We ran r²SCAN on In-on-Hf substitutional defect near the amorphous HfO₂/amorphous InGaZn₄O₇ heterointerface (6.0 Å deep in the a-HfO₂ layer measured from interface 2, bonded to 6 O) (remark: one site in one model; involves a charge at which the stack's own anions bond to each other; the same calculation in HSE06 missed its lab check) and found that its trap energy ET − EV for the +1/-1 transition, with respect to the a-InGaZn₄O₇ valence band is 0.71 eV.